Q: What does DFT-r2SCAN give for the (21-1) surface of Tm3Bi13O24 in P1?
A: The surface energy is 0.53 J/m².

Task: estimate the r2SCAN+rVV10 result for LiMgSb (10-10) in P63mc, no. 186 (another cut) (remark: may be polar).
Answer: surface energy 0.99 J/m²

Task: estimate the DFT-r2SCAN result for LaIn7Ga16N24 (11-1) in Pm, no. 6.
Answer: surface energy 1.61 J/m²

Task: estimate the r2SCAN+rVV10 result for HgBeTe2 (100) in P-4m2, no. 115.
Answer: surface energy 0.36 J/m²

Task: estimate the r2SCAN+rVV10 result for Y4C5 (100) in Pbam, no. 55.
Answer: surface energy 1.58 J/m²

Q: What does DFT-r2SCAN give for V2W (113) in Fmmm, no. 69?
A: The surface energy is 2.97 J/m².

Q: What does DFT-r2SCAN give for the (100) surface of KWO3 in Pn-3 (remark: perhaps lowered by a distortion)?
A: The surface energy is 0.73 J/m².

Task: estimate the DFT-r2SCAN result for the (11-1) surface of ScHf3TiMoN6 in C2.
Answer: surface energy 2.05 J/m²

Q: What does r2SCAN+rVV10 give for aluminum sulfide (112) in I41/amd, no. 141?
A: The surface energy is 0.57 J/m².

Task: estimate the DFT-r2SCAN result for Ti3O3N2 (100) in Cmcm, no. 63.
Answer: surface energy 1.06 J/m²

Q: What does DFT-r2SCAN give for BiTa29N50 (100) in Amm2, no. 38?
A: The surface energy is 1.42 J/m².

Q: What does r2SCAN+rVV10 give for SrCaGe (101) in Pnma, no. 62?
A: The surface energy is 0.84 J/m².